Calculated properties

With r2SCAN, we obtain for TbGaTeO6 (P312) a ΔE(VB1–VB2) of 0.03 eV.
With r2SCAN, we obtain for SrAg2TiS4 (I222) a ΔE(VB1–VB2) of 1.76 eV.
Calculations on C24H32Cl2N8O2Pt (P-1) with r2SCAN+rVV10 yield a ΔE(VB1–VB2) of 0.04 eV.
Calculations on ZrRhAs (F-43m) with r2SCAN yield a ΔE(VB1–VB2) of 0.00 eV.
With r2SCAN+rVV10, we obtain for F2HOP (Pbca) a ΔE(VB1–VB2) of 0.00 eV.
With r2SCAN, we obtain for palmierite (potassium lead sulfate) a ΔE(VB1–VB2) of 0.24 eV.
With r2SCAN, we obtain for NaSbBr2F4 (P42/m) a ΔE(VB1–VB2) of 0.00 eV.
Calculations on Nd5As4O12Cl3 (P2/c) with r2SCAN yield a ΔE(VB1–VB2) of 0.00 eV.
With r2SCAN+rVV10, we obtain for C18H12BrN5O (P-1) a ΔE(VB1–VB2) of 0.03 eV.
Calculations on Ta2Co2AlSb (I-42d) with r2SCAN yield a ΔE(VB1–VB2) of 0.00 eV.
Calculations on MgHgS2 (P-4m2) with r2SCAN yield a ΔE(VB1–VB2) of 0.00 eV.
With r2SCAN+rVV10, we obtain for copper barium tin selenide (Ama2) a ΔE(VB1–VB2) of 0.01 eV.
With r2SCAN, we obtain for K2TiSnO4 (Pmmn) a ΔE(VB1–VB2) of 0.32 eV.
With r2SCAN+rVV10, we obtain for As2Ba6NP (P2_1/c) a ΔE(VB1–VB2) of 0.00 eV.
Calculations on ammonium hexachloropalladate(IV) (P2_1/c) with r2SCAN+rVV10 yield a ΔE(VB1–VB2) of 0.00 eV.
Calculations on Ac2InK3S6 (C2/m) with r2SCAN+rVV10 yield a ΔE(VB1–VB2) of 0.00 eV.
With r2SCAN+rVV10, we obtain for As2CaS4 (P1) a ΔE(VB1–VB2) of 0.39 eV.
With r2SCAN, we obtain for B2K2O6Ti (R-3m) a ΔE(VB1–VB2) of 0.41 eV.
Calculations on FHK (C2/m) with r2SCAN+rVV10 yield a ΔE(VB1–VB2) of 0.00 eV.
Calculations on C2H4N6O2 (C2/c) with r2SCAN+rVV10 yield a ΔE(VB1–VB2) of 0.00 eV.
Calculations on C7H8Br2 (P-1) with r2SCAN+rVV10 yield a ΔE(VB1–VB2) of 0.04 eV.
Calculations on BiCd2O6Rb3 (C2/m) with r2SCAN yield a ΔE(VB1–VB2) of 0.00 eV.
Calculations on F8Na2PmY (I-4m2) with r2SCAN yield a ΔE(VB1–VB2) of 0.10 eV.
Calculations on aluminium arsenate (I4_1md) with r2SCAN yield a ΔE(VB1–VB2) of 0.57 eV.